Ag1 Co3 Mo2 [P-6m2]
functional: DFT (PBEsol)
remark: without LO-TO splitting
ω_max(Γ): 275 cm^-1

AgAlO2 [P63/mmc], +1.5% biaxial strain in the (11-20) plane
functional: DFT (r2SCAN)
computed band gap Eg: 1.73 eV
experiment: unstrained AgAlO2 (orthorhombic β, Pna21): band gap 2.95 eV

Ir2 Ni1 Pt1 [I-4m2], +1.5% biaxial strain parallel to (001)
functional: vdW-DF-cx
computed band gap Eg: 0.00 eV

Mg1 P4 Si2 Zn1 [I-4]
functional: DFT (PBEsol)
electron effective mass m*: 0.33 m0

Hg3 Te4 Zn1 [I-42m]
functional: hybrid DFT (HSE06)
average volume per atom: 33.6 Å³/atom

Cd2 O5 Zn3 [R3m]
functional: mBJ
computed lowest direct band-gap energy E_dir: 1.240 eV
experiment: Cd0.4Zn0.6O (alloy, wurtzite, P63mc): optical gap 2.95 eV (direct, electrodeposited polycrystalline film, optical transmission)

Ag3 Ni2 [R-3m]
functional: DFT (r2SCAN)
average volume per atom: 14.7 Å³/atom

Be2 Cd1 Hg1 Te4 [I-4]
functional: DFT (PBEsol)
remark: doubtful
one-third of the trace of the high-frequency dielectric tensor: 9.519
polarization-averaged long-wavelength refractive index: 3.085

C1 N1 Nb1 Ta1 [Pmn2_1]
functional: MACE-MPA-0 (machine-learned potential)
B0: 313 GPa

Ge1 O8 Si1 Zr2 [I-4m2], -1% biaxial strain parallel to (110)
functional: rigid-ion Morse (force field)
average volume per atom: 11.3 Å³/atom

C1 Co1 Cu1 La2 [P4/mmm]
functional: hybrid DFT (HSE06)
computed band gap Eg: 0.00 eV

Au1 Ga1 S1 Se1 [C2]
functional: DFT (r2SCAN)
mean Se–neighbor distance (3 nearest neighbors): 2.468 angstrom
mean S–neighbor distance (3 nearest neighbors): 2.341 angstrom

Cd1 Ge2 Mg1 P4 [I-4]
functional: r2SCAN+rVV10
formation energy from the elements: -0.28 eV per atom

Au1 H2 Li1 [R-3m], -2% uniaxial deformation along [11-20]
functional: hybrid DFT (HSE06)
average volume per atom: 10.7 Å³/atom

Al1 O6 Sr2 Ta1 [I4/m], keeping the Sr2AlBiO6 lattice
functional: DFT (PBEsol)
lowest optical phonon frequency at Γ (imaginary shown as negative): 55.68 cm^-1

Pt6 Ta1 V1 [Cmmm]
functional: DFT (r2SCAN)
ρ_calc: 19.15 g cm⁻³
nearest-neighbor distance averaged over all atoms: 2.749 angstrom
a-axis lattice constant: 5.522 angstrom
unit-cell parameter b: 7.974 angstrom
cell length c: 5.523 angstrom
mean V–neighbor distance (12 nearest neighbors): 2.777 angstrom